non-crystalline InGaZnO4 with 6.9 surface OH groups per square nanometer, HfCl4 adsorbed on a full inhibitor layer of aniline (bound by aniline + OH* → C6H6N* + H2O; 4.3 per nm²), less one molecule per cell,, slab cell with a surface area of 1.16 nm² | r2SCAN+rVV10 (remark: not checked against measurements; includes a rearrangement of the surface; one patch of a glass that a learned potential made; the slab has a lower form) | molecular adsorption energy (negative if bound) -1.27 eV
bare TiN(100) slab, (1-ethyl-1,4-cyclohexadiene)(ethylbenzene)ruthenium adsorbed on a full inhibitor layer of pyridine (bound by pyridine → C5H4N* + ½ H2; 4.5 per nm²), slab cell with a surface area of 1.78 nm² | optB88-vdW//r2SCAN+rVV10 (remark: not checked against measurements; its electronic state is in doubt) | molecular adsorption energy (negative if bound) -0.79 eV
amorphous Si3N4, surface groups: 4.3 NH2/nm² + 4.3 NH/nm², BCl3 adsorbed, slab cell with a surface area of 1.16 nm² | optB88-vdW//r2SCAN+rVV10 (remark: not checked against measurements; includes a surface proton's move; one patch of a glass that a learned potential made; the slab has a lower form) | molecular adsorption energy (negative if bound) -1.83 eV
clean Ru(0001) surface, tricarbonyl(1,3-cyclohexadiene)ruthenium adsorbed on a full inhibitor layer of butanal (bound by butanal → C4H7O* + ½ H2; 3.8 per nm²), less one molecule per cell,, slab cell with a surface area of 1.57 nm² | rev-vdW-DF2//r2SCAN+rVV10 (remark: not checked against measurements; it binds more strongly between the inhibitors; the inhibitors move aside, over an unknown barrier) | molecular adsorption energy (negative if bound) -0.49 eV
clean W(110) surface, diethyl sulfide adsorbed, slab cell with a surface area of 1.13 nm² | RPBE//r2SCAN+rVV10 (remark: not checked against measurements) | molecular adsorption energy (negative if bound) -1.01 eV
bare Cu(111), SiH4 adsorbed, 0.88 nm² cell | r2SCAN+rVV10 | molecular adsorption energy (negative if bound) -0.60 eV
methylated amorphous SiO2 with 2.8 Si-CH3/nm² and 1.4 OH/nm² (model of SiOCH), butanethiol adsorbed, slab cell with a surface area of 1.45 nm² | HSE06-D3(BJ)//r2SCAN+rVV10 (remark: not checked against measurements; one patch of a glass that a learned potential made; the slab may have a lower form) | molecular adsorption energy (negative if bound) -0.87 eV
amorphous Al2O3 with 7.2 OH per nm², bis(ethylcyclopentadienyl)ruthenium adsorbed on a full inhibitor layer of aniline (bound by aniline + OH* → C6H6N* + H2O; 4.5 per nm²), 1.11 nm² cell | optB88-vdW//r2SCAN+rVV10 (remark: not checked against measurements; one patch of a glass that a learned potential made; the slab has a lower form) | molecular adsorption energy (negative if bound) -0.88 eV
non-crystalline TiO2 with 4.1 surface OH groups per square nanometer, bis(ethylcyclopentadienyl)ruthenium adsorbed, slab cell with a surface area of 1.46 nm² | r2SCAN+rVV10 (remark: not checked against measurements; one patch of a glass that a learned potential made) | molecular adsorption energy (negative if bound) -1.26 eV
non-crystalline Ta2O5 with 4.7 surface OH groups per square nanometer, MoCl5 adsorbed on a full inhibitor layer of acetic acid (bound by AcOH + OH* → C2H3O2* + H2O; 3.9 per nm²), less one molecule per cell,, slab cell with a surface area of 1.27 nm² | r2SCAN+rVV10 (remark: not checked against measurements; one patch of a glass that a learned potential made; the slab has a lower form) | molecular adsorption energy (negative if bound) -1.72 eV
hydroxylated monoclinic ZrO2(-111) with 4.5 bridging OH nm⁻², H2 adsorbed on a full inhibitor layer of 3-hexyne (bound by hexyne + H* → C6H11*; 3.0 per nm²), slab cell with a surface area of 1.33 nm² | rev-vdW-DF2//r2SCAN+rVV10 (remark: r2SCAN+rVV10 missed its lab check on layers' densities and losses) | molecular adsorption energy (negative if bound) -0.02 eV
non-crystalline HfO2 with 6.7 surface OH groups per square nanometer, tricarbonyl(trimethylenemethane)ruthenium adsorbed on a full inhibitor layer of bis(dimethylamino)dimethylsilane (bound by SiMe2(NMe2)2 + H* → SiC4H12N* + C2H7N; 1.7 per nm²), slab cell with a surface area of 1.19 nm² | r2SCAN+rVV10 (remark: not checked against measurements; one patch of a glass that a learned potential made) | molecular adsorption energy (negative if bound) -0.54 eV
clean Mo(110) surface, tricarbonyl(trimethylenemethane)ruthenium adsorbed on a full inhibitor layer of butanethiol (bound by BuSH → C4H9S* + ½ H2; 5.9 per nm²), less one molecule per cell,, slab cell with a surface area of 1.54 nm² | optB88-vdW//r2SCAN+rVV10 (remark: not checked against measurements) | molecular adsorption energy (negative if bound) -0.56 eV
OH-covered wurtzite CoO(0001) (5.7 bridging OH/nm²) as a model for the native oxide on Co, tricarbonyl(trimethylenemethane)ruthenium adsorbed on a full inhibitor layer of acetic acid (bound by AcOH + OH* → C2H3O2* + H2O; 5.7 per nm²), slab cell with a surface area of 1.40 nm² | rev-vdW-DF2//r2SCAN+rVV10 (remark: not checked against measurements; this method nearly closes the oxide's gap) | molecular adsorption energy (negative if bound) -0.36 eV
bare C54-phase TiSi2(001), tetrakis(dimethylamido)hafnium adsorbed, slab cell with a surface area of 1.57 nm² | RPBE//r2SCAN+rVV10 (remark: not checked against measurements; the slab has a lower form) | molecular adsorption energy (negative if bound) -0.44 eV